With HSE06 with spin-orbit coupling, we obtain for PbSnI3 (P-3m1) an excess of the least direct gap over the band gap by HSE06 with spin-orbit coupling of 0.00 eV, a narrowing of HSE06's band gap by spin-orbit coupling of 0.28 eV and a band gap by HSE06 without spin-orbit coupling of 0.49 eV.

Calculations on BiPa$_{2}$S$_{6}$ (P$\bar{1}$) with HSE06 with spin-orbit coupling yield an excess of the least direct gap over the band gap by HSE06 with spin-orbit coupling of 0.11 eV and a narrowing of HSE06's band gap by spin-orbit coupling of -0.18 eV.

With HSE06 with spin-orbit coupling, we obtain for PbSnSe$_{2}$ (R$\bar{3}$m) an excess of the least direct gap over the band gap by HSE06 with spin-orbit coupling of 0.00 eV, a narrowing of HSE06's band gap by spin-orbit coupling of -0.01 eV and a band gap by HSE06 without spin-orbit coupling of 0.13 eV.

With HSE06 with spin-orbit coupling, we obtain for BaCaSn (Pnma) an excess of the least direct gap over the band gap by HSE06 with spin-orbit coupling of 0.05 eV and a narrowing of HSE06's band gap by spin-orbit coupling of 0.06 eV.

With HSE06 with spin-orbit coupling, we obtain for CdTe (Pnma) an excess of the least direct gap over the band gap by HSE06 with spin-orbit coupling of 0.00 eV and a narrowing of HSE06's band gap by spin-orbit coupling of 0.29 eV.

With HSE06 with spin-orbit coupling, we obtain for Cs$_{2}$NaMo$_{3}$O$_{9}$F$_{3}$ (R3) an excess of the least direct gap over the band gap by HSE06 with spin-orbit coupling of 0.00 eV and a narrowing of HSE06's band gap by spin-orbit coupling of 0.07 eV.

Calculations on NaSrMgBiSe (P4/nmm) with HSE06 with spin-orbit coupling yield an excess of the least direct gap over the band gap by HSE06 with spin-orbit coupling of 0.00 eV and a narrowing of HSE06's band gap by spin-orbit coupling of 0.51 eV.

Calculations on PtSnTe (Pca2$_{1}$) with HSE06 with spin-orbit coupling yield an excess of the least direct gap over the band gap by HSE06 with spin-orbit coupling of 0.13 eV and a narrowing of HSE06's band gap by spin-orbit coupling of 0.00 eV.

Calculations on Cd$_{2}$InSbTe$_{2}$ (Imm2) with HSE06 with spin-orbit coupling yield an excess of the least direct gap over the band gap by HSE06 with spin-orbit coupling of 0.00 eV and a narrowing of HSE06's band gap by spin-orbit coupling of 0.27 eV.